Computed values

Task: estimate the hybrid DFT (HSE06) result for ordered GeTe0.75Se0.25 (P2/c, No. 13).
Answer: calculated smallest valence-to-conduction band separation at the same k-point 0.67 eV, calculated energy gap including spin-orbit interaction 0.55 eV and calculated direct band gap with SOC 0.60 eV

Task: estimate the hybrid DFT (HSE06) result for SrYInBr6 (P-31c, No. 163).
Answer: calculated smallest valence-to-conduction band separation at the same k-point 3.99 eV and calculated energy gap including spin-orbit interaction 3.75 eV

Task: estimate the hybrid DFT (HSE06) result for RbSnBrF2 (P21/m).
Answer: calculated smallest valence-to-conduction band separation at the same k-point 3.96 eV, calculated energy gap including spin-orbit interaction 3.86 eV and calculated direct band gap with SOC 3.91 eV

Q: What does hybrid DFT (HSE06) give for Tl2CaNb2O7 (C2/m)?
A: The calculated smallest valence-to-conduction band separation at the same k-point is 3.40 eV, the calculated energy gap including spin-orbit interaction is 2.44 eV and the calculated direct band gap with SOC is 3.40 eV.

Q: What does hybrid DFT (HSE06) give for KLiWO4 (Cc, No. 9)?
A: The calculated smallest valence-to-conduction band separation at the same k-point is 6.76 eV, the calculated energy gap including spin-orbit interaction is 6.66 eV and the calculated direct band gap with SOC is 6.75 eV.

Task: estimate the hybrid DFT (HSE06) result for CsKAsP2 (Fmmm, No. 69).
Answer: calculated smallest valence-to-conduction band separation at the same k-point 1.28 eV and calculated energy gap including spin-orbit interaction 1.28 eV

Q: What does r²SCAN+U give for BaCoCr2O8 (C2/m, No. 12)?
A: The calculated smallest valence-to-conduction band separation at the same k-point is 2.13 eV.

Task: estimate the hybrid DFT (HSE06) result for Ba3LaLuS6 (R-3c, No. 167).
Answer: calculated smallest valence-to-conduction band separation at the same k-point 3.19 eV and calculated energy gap including spin-orbit interaction 3.09 eV

Q: What does hybrid DFT (HSE06) give for Rb2TlUCl8 (P2/m, No. 10)?
A: The calculated smallest valence-to-conduction band separation at the same k-point is 1.41 eV.

Q: What does hybrid DFT (HSE06) give for AcTeI (Pmmn, No. 59)?
A: The calculated smallest valence-to-conduction band separation at the same k-point is 2.82 eV, the calculated energy gap including spin-orbit interaction is 2.61 eV and the calculated direct band gap with SOC is 2.61 eV.

Q: What does GW (G0W0 from r²SCAN) give for Bi2OSe2 (P4/nmm, No. 129)?
A: The calculated smallest valence-to-conduction band separation at the same k-point is 1.22 eV, the spectral weight of the quasiparticle peak at the VBM is 0.76, the quasiparticle residue at the bottom of the conduction band is 0.78, the calculated energy gap including spin-orbit interaction is 0.63 eV and the calculated direct band gap with SOC is 0.63 eV.

Task: estimate the hybrid DFT (HSE06) result for Na2Ca2ReO6 (C2/m, No. 12).
Answer: calculated smallest valence-to-conduction band separation at the same k-point 1.50 eV

Task: estimate the GW (G0W0 from r²SCAN) result for AuAlS2 (R-3m, No. 166).
Answer: calculated smallest valence-to-conduction band separation at the same k-point 3.38 eV, spectral weight of the quasiparticle peak at the VBM 0.78, quasiparticle residue at the bottom of the conduction band 0.82, calculated energy gap including spin-orbit interaction 2.77 eV and calculated direct band gap with SOC 3.16 eV

Q: What does hybrid DFT (HSE06) give for Na2TbHoS4 (P2/m, No. 10) (remark: 4f levels left out)?
A: The calculated smallest valence-to-conduction band separation at the same k-point is 3.19 eV.

Task: estimate the hybrid DFT (HSE06) result for Rb2MnGeCl6 (Fm-3m).
Answer: calculated smallest valence-to-conduction band separation at the same k-point 3.53 eV

Q: What does hybrid DFT (HSE06) give for AgBiCr2O8 (I-4, No. 82)?
A: The calculated smallest valence-to-conduction band separation at the same k-point is 2.55 eV, the calculated energy gap including spin-orbit interaction is 2.28 eV and the calculated direct band gap with SOC is 2.30 eV.

Task: estimate the GW (G0W0 from r²SCAN) result for CaRh2O4 (Pnma, No. 62).
Answer: calculated smallest valence-to-conduction band separation at the same k-point 2.26 eV, spectral weight of the quasiparticle peak at the VBM 0.72, quasiparticle residue at the bottom of the conduction band 0.74, calculated energy gap including spin-orbit interaction 2.24 eV and calculated direct band gap with SOC 2.27 eV

Q: What does hybrid DFT (HSE06) give for Al2GeTe4 (I-4)?
A: The calculated smallest valence-to-conduction band separation at the same k-point is 1.88 eV, the calculated energy gap including spin-orbit interaction is 0.90 eV and the calculated direct band gap with SOC is 1.82 eV.

Task: estimate the hybrid DFT (HSE06) result for Cs2SnS4 (C2/m).
Answer: calculated smallest valence-to-conduction band separation at the same k-point 3.11 eV, calculated energy gap including spin-orbit interaction 2.97 eV and calculated direct band gap with SOC 3.11 eV

Q: What does hybrid DFT (HSE06) give for TaVTe3 (C2/m, No. 12)?
A: The calculated smallest valence-to-conduction band separation at the same k-point is 0.14 eV.

Task: estimate the hybrid DFT (HSE06) result for BaPtS6 (P-1, No. 2).
Answer: calculated smallest valence-to-conduction band separation at the same k-point 2.41 eV, calculated energy gap including spin-orbit interaction 2.29 eV and calculated direct band gap with SOC 2.40 eV

Task: estimate the GW (G0W0 from r²SCAN) result for stibioclaudetite (SbAsO3) (P21/c, No. 14).
Answer: calculated smallest valence-to-conduction band separation at the same k-point 5.40 eV, spectral weight of the quasiparticle peak at the VBM 0.78, quasiparticle residue at the bottom of the conduction band 0.82, calculated energy gap including spin-orbit interaction 5.26 eV and calculated direct band gap with SOC 5.36 eV

Q: What does hybrid DFT (HSE06) give for K2Cu2NpTe4 (C2/m, No. 12)?
A: The calculated smallest valence-to-conduction band separation at the same k-point is 0.76 eV.

Q: What does hybrid DFT (HSE06) give for AsOCl (C2, No. 5)?
A: The calculated smallest valence-to-conduction band separation at the same k-point is 4.41 eV and the calculated energy gap including spin-orbit interaction is 4.38 eV.